Simulation summary

r2SCAN run on orthorhombic Ta2P [Pnnm, orthorhombic] finished: E_f = -0.82 eV per atom
PBEsol, quasi-harmonic to first order run on orthorhombic NbPdPt [Imm2, orthorhombic] finished: orientationally averaged linear TEC α at room temperature (GGA-PBEsol) = 8.3 ×10⁻⁶ K⁻¹, average linear thermal expansion coefficient from 300 to 1000 K calculated with PBEsol = 8.7 ×10⁻⁶ K⁻¹, thermodynamic Gruneisen parameter γ_th from PBEsol at room temperature = 2.30, PBEsol temperature derivative of pressure at constant volume at room temperature = 6.01 MPa/K
r²SCAN+rVV10 run on orthorhombic RbAuSe [Cmcm, orthorhombic] finished: ε(0) = 7.3
r2SCAN run on orthorhombic CsPb2Ta3O10 [Amm2, orthorhombic] (remark: or more) finished: largest principal value of the conduction-band effective mass tensor = 50 m_0, hole effective mass in the heaviest direction = 50 m_0
r2SCAN run on 1T-ZrS2 [P-3m1] finished: theoretical density = 3.58 g/cc, energy above the lowest-energy combination of other phases = -62 meV atom⁻¹, cohesive energy = 5.66 eV per atom [lab value: density 3.87 g/cm³ (C6 (CdI2 type), 298 K), cohesive energy 5.98 eV per atom (heats of formation)]
G0W0@r²SCAN (with r²SCAN's spin-orbit coupling added) run on InGaS3 [R3m] finished: smallest direct bandgap in single-shot GW (G₀W₀) with spin–orbit effects = 2.28 eV, calculated G0W0+SOC direct–fundamental gap difference = 0.02 eV
r²SCAN+rVV10 run on monoclinic TaO2(OH)·H2O [Pc, monoclinic] finished: calculated bandgap = 3.12 eV
r2SCAN run on layered LiRhO2 finished: theoretical density = 6.27 g/cc, energy above the lowest-energy combination of other phases = -15 meV atom⁻¹, cohesive energy = 4.60 eV per atom
r2SCAN run on SrMgCd2 [Fm-3m] finished: total magnetic moment per atom = 0.00 μ_B/atom
r²SCAN+rVV10 run on beta-silver bismuth selenide finished: ε(0) = 70.5
r2SCAN run on cubic TiNbRe2 [Fm-3m, cubic] finished: total magnetic moment per atom = 0.00 μ_B/atom
HSE06 run on NiAs-type magnesium sulfide finished: calculated bandgap = 4.48 eV
PBEsol, harmonic run on cubic CsPd2H [Fd-3m, cubic] finished: lowest Γ-point optical phonon frequency (PBEsol, negative if imaginary) = 65 cm-1, highest zone-centre vibrational frequency in PBEsol neglecting LO–TO splitting = 1144 cm-1, lowest phonon frequency at cell-doubling q-points (PBEsol, negative if imaginary) = 48 cm-1, largest imaginary phonon frequency from PBEsol (shown as negative, 0 if none) = 0 cm-1, maximum lattice vibrational frequency at the PBEsol level = 1163 cm-1, PBEsol mean phonon frequency ⟨ω⟩ = 332 cm-1
r2SCAN run on cubic ScMgPt2 [Fm-3m, cubic] finished: total magnetic moment per atom = 0.00 μ_B/atom
r²SCAN+rVV10 run on rhombohedral Ca2ZnSiI [R3m, rhombohedral] finished: E_f = -0.92 eV per atom
r²SCAN+U run on perovskite KCoF3 [Pm-3m] finished: r2SCAN+U lattice heat capacity per unit volume at 298 K in the harmonic approximation = 2.75 MJ/(m³·K)